Computed values

At the revPBE level, WSTe (space group R3m) (R3m order with 55% unlike pairs) (remark: doubtful: it includes the strain energy of another functional's geometry) shows an energy per atom referenced to the R3m-ordered phase with 40% unlike pairs of -41.67 meV/atom.